DFT (LDA) run on niobium telluride Nb5Te4 (space group I4/m), (101)-oriented surface, thickness t = 10.3 Å finished: calculated bandgap energy = 0.00 eV
hybrid DFT (HSE06) run on ZnAlNO (space group Pca21) finished: a = 5.485 Å, lattice constant b = 6.323 Å, unit-cell parameter c = 5.097 Å, ρ = 4.598 g/cm3, mean NN distance = 1.869 Å, minimum nearest-neighbour distance = 1.822 Å
DFT (r2SCAN) run on titanium tin telluride Ti4SnTe8 (space group F-43m), (001)-oriented surface, thickness t = 16.9 Å finished: average DOS within approximately ±0.2 eV of the Fermi level = 0.365 states/eV per atom, DOS spin polarization near EF = 69.54 %, largest atomic spin magnetic moment = 1.031 μB
DFT (PBEsol) run on EuH2 (space group Pnma), (010) surface, 3.6 Å film finished: distance between the top and bottom atomic planes of the slab = 2.497 Å, minimum nearest-neighbour distance = 2.354 Å